DFT results

r²SCAN run on amorphous In-Ga-Zn oxide (In:Ga:Zn = 2:2:1), O atom (bonded to 2 In, 1 Ga and 1 Zn; 3.94 Å from the defect) at interstitial H (charge +1; as a hydroxyl; nearest metals Ga at 2.3 Å, Ga at 2.5 Å, Ga at 2.6 Å, In at 2.7 Å and In at 3.5 Å) (remark: such values missed their lab check; a learned potential made the glass; includes a lasting rearrangement of the glass; the sign means little, as η is near 1) finished: ¹⁷O quadrupolar coupling constant C_Q = 3.79 MHz, EFG asymmetry parameter η = 0.97
RPBE//rev-vdW-DF2 run on OH adlayer on Si-terminated Mo5Si3(110), 1.01 nm² of surface per periodic cell (remark: not checked against measurements) finished: adlayer formation energy per adsorbate at 13.9/nm², with gaseous H2O and H2 as reference states = -0.32 eV
HSE06 (relaxed in HSE06) run on an O vacancy in amorphous In-Zn oxide (In:Zn = 1:2) (remark: a learned potential made the glass; not checked against measurements; the RPA puts such levels lower in energy; some of its traps are shallow in r2SCAN, and may ionise in a larger cell) finished: standard deviation among samples of the (+2/0) adiabatic transition level, each charge's most stable site = 0.15 eV
r2SCAN+rVV10 run on amorphous SiO2 with 4.1 OH per nm², tricarbonyl(cycloheptatriene)molybdenum adsorbed on a full inhibitor layer of trimethoxy(propyl)silane (bound by Si(nPr)(OMe)3 + H* → SiC5H13O2* + CH4O; 2.8 per nm²), 1.45 nm² cell (remark: not checked against measurements; one patch of a glass that a learned potential made; the slab has a lower form) finished: energy of molecular adsorption, with negative values meaning bound = -0.60 eV
r2SCAN ΔSCF on r2SCAN+rVV10 geometries run on bare Ta(110), O atom (in C2H5O; bonded to C, and to 3 Ta of the surface) of reacted EtOH (split into C2H5O (on Ta) and H (on Ta)), coverage 0.81 per nm² (remark: not checked against measurements; other products may be lower) finished: core-level O 1s binding-energy shift (relative to O bonded to H and C in gaseous EtOH, after adding the adsorbate-free surface's work function) = -1.58 eV, initial-state part of the O 1s shift (relative to O bonded to H and C in gaseous EtOH, after adding the adsorbate-free surface's work function) = 2.64 eV, final-state (screening) part of the O 1s shift (relative to O bonded to H and C in gaseous EtOH, after adding the adsorbate-free surface's work function) = -4.22 eV
HSE run on O vacancy with added F near the amorphous SiO2/amorphous InGaZnO4 interface (model 2), z = 0.5 Å into amorphous SiO2, with z = 0 at interface 2 (remark: one site in one model; includes a wider rearrangement of the stack; not checked against measurements) finished: DFT reaction energy of passivation against F2 molecules, E_F at mid-gap in amorphous InGaZnO4 (negative values exothermic) = -4.16 eV, ΔE of the reaction defect + HF → passivated defect + 1/2 H2 at E_F = midgap of amorphous InGaZnO4 (ΔE < 0 exothermic) = -1.26 eV
rev-vdW-DF2 run on adsorbed cyclo-C(O)CCHCHCHCCH2CH2 on the (211) surface of rhodium finished: net Bader charge of the adsorbate = -0.68 e, work function change upon adsorption at one adsorbate per 1.07 nm² = -0.97 eV, top harmonic vibrational frequency of the adsorbed species = 3048 cm-1
HSE run on SiO2 on 4H-SiC(11-20), C atom (bonded to 3 Si at 1.85 to 1.88 Å; 0.0 Å from the defect's centre; 0.9 Å into the 4H-SiC from the interface) at a C dangling bond (backed by three Si) (charge 0; spin moment 1 μB; 0.9 Å into the 4H-SiC from the interface) in a stack (remark: one small model of the interface) finished: ground-state C partial charge from intrinsic atomic orbitals = -0.84 e
scalar-relativistic LDA run on free pair of neutral sulfur and cesium atoms, lowest state found, referenced to the free atoms (remark: not checked against measurements) finished: pair potential V(r) at r = 2 Å = 0.350 eV, pair potential V(r) at r = 2.2 Å = -1.775 eV, pair potential V(r) at r = 2.4 Å = -2.759 eV
PBEsol + Landauer transport run on Σ3 (112)[1-10] symmetric tilt grain boundary in rock-salt TaC (remark: the same calculation in r2SCAN missed its lab check on pure metals' clean boundaries) finished: RA product = 1.56 fΩ m², mean electron reflectivity = 63.3 %, Landauer conductance per unit area = 0.4062 ×10¹⁵ S/m²
HSE06-D3(BJ)//r2SCAN+rVV10 run on otherwise H-terminated 4H-SiC(000-1), reaction SiH2Cl* + H* → SiH2* + HCl(g) (elimination from an adsorbed fragment; the group's Cl leaves with the other site's H, and its Si atom bonds to that site) at two neighbouring top atoms (C-SiH2Cl and C-H), calculated in a cell of 0.98 square nanometers (remark: its k-points omit Γ, so the gap may be too wide) finished: computed pre-reaction bandgap of the thin slab with surface states included = 3.81 eV, position of the slab's highest filled level on the vacuum scale prior to the reaction step = -5.21 eV, vacuum-aligned lowest empty level of the slab before the surface reaction = -1.39 eV, computed E_gap (thin slab, incl. surface states, TS) = 3.53 eV, computed final-state band gap E_g of the thin slab (with surface states, without any gas-phase product) = 3.79 eV, vacuum-referenced highest occupied level of the reacted slab once any volatile product has desorbed = -4.89 eV
r²SCAN run on tin-doped HfO2 in the polar Pca2_1 phase, Sn on 6.25% of cation sites, (111) film, 0% biaxial strain, Hf30Sn2O64 SQS cell, single domain, axis 1 = long axis, axis 3 ∥ P (fluorite reference) (remark: not checked against measurements) finished: C11 = 340 GPa, C22 = 408 GPa, C33 = 399 GPa, C23 = 126 GPa, C13 = 88 GPa, C12 = 129 GPa
HSE06 on r2SCAN geometries run on a-InGaO (In:Ga = 1:2), O atom (bonded to 3 Ga at 1.85 to 1.92 Å), defect-free quenched configuration #2 (remark: such values missed their lab check; a learned potential made the glass) finished: ¹⁷O quadrupolar coupling constant C_Q = 5.89 MHz
ωB97M-V//ωB97X-D3(BJ) run on fragmentation pathway [SiF3O]⁺ → SiOF2 + [F]⁺ (gas phase) (remark: not checked against measurements) finished: dissociation energy D_0 = 9.00 eV
B2GP-PLYP-D3(BJ)//ωB97X-D3(BJ) run on the gas-phase dissociative electron attachment e⁻ + SnCl(NH2) → SnCl + NH2⁻ (remark: not checked against measurements) finished: thermochemical threshold E_th(0 K) = 2.61 eV
ωB97M-V//ωB97X-D3(BJ) run on gaseous RuI2(CO)⁺, doublet, cation of: carbonyldiiodoruthenium (remark: a ground state's spin is unsure) finished: ΔE_elec (quartet − doublet) = 0.06 eV
r2SCAN+rVV10 run on ClF3 on clean NiSi(010) (Pnma setting, b the shortest axis), coverage 0.89 per nm², reacted: split into Cl (on Si) and 3 × F (on Si), 3 Cl-F bonds opened (remark: the thin slab distorts; the surface is metastable, as it has a lower form) finished: shortest Cl-Si bond length between adsorbate and surface = 2.06 Å, shortest F-Si bond length between adsorbate and surface = 1.60 Å
HSE06 on r2SCAN+rVV10 geometries run on zb-Al0.75Sc0.25N with 4.17% of the cation sites and 4.17% of the N sites left vacant for charge compensation, zero external stress, random alloy modelled by one Al34Sc12N46 SQS (remark: not checked against measurements) finished: energy difference from the wurtzite phase, E − E_wurtzite = 123.0 meV per formula unit
r2SCAN+rVV10 run on PH3 adsorbed on TiN(111), with a full layer of NH in the places of the next N, coverage 1.08 per nm², intact (remark: an idealized termination) finished: net Bader charge of the adsorbate = 0.00 e, Δφ upon adsorption = 0.01 eV
r²SCAN run on diamond cubic Si (space group Fd-3m), interstitial Zn, net spin 1 μB at charge +1 and 0 μB at charge 0 finished: mass-weighted lattice relaxation ΔQ between the +1 and 0 charge states = 0.26 amu^½ Å, ΔR_max between charge states +1 and 0 = 0.01 Å
r2SCAN+rVV10//rev-vdW-DF2 run on SiCl4(cr), molecular solid, P21/c, 4 f.u. per primitive cell, assumed isostructural with the germanium analogue (remark: the same calculation in rev-vdW-DF2 missed its lab check on differences between like compounds; melting and decomposition are ignored) finished: log10(p_vap/Pa) at -100 °C = -0.4, log10(p_vap/Pa) at -50 °C = 2.6, log10(p_vap/Pa) at 0 °C = 4.5, log10(p_vap/Pa) at 25 °C = 5.2, solid–vapour equilibrium temperature at 1 Torr = 213 K
ωB97M-V/C-PCM//B3LYP-D4 run on aqueous cleavage of the Si-N bond of Si(NH2)3-NHSiH3 (a cluster model of silicon nitride) by H2O2 (keeping its O-O bond), 3 extra explicit H2O, [etchant] = 1 M, associative pathway (remark: this method missed its lab check) finished: product-complex free energy at 25 °C, referenced to the free reactants = -29.3 kJ mol⁻¹
DFT-LDA run on 8-formula-unit BaZrO3 perovskite supercell with 6 Ca substituted for Ba, one quasi-random supercell, stress: none, space group: P42mc, pseudocubic axes: a ≤ b ≤ c (remark: not checked against measurements; the perovskite cell's tilts and polarity may come from its cation order) finished: average cation–anion–cation bond angle between linked octahedra = 149.0 deg
ωB97X-D3(BJ) run on gaseous OsO3F2⁺, doublet, cation of: difluorotrioxoosmium finished: θ_max(F–Os–O) = 147 deg, minimum O-Os-O angle = 87 deg, largest oxygen–osmium–oxygen bond angle = 107 deg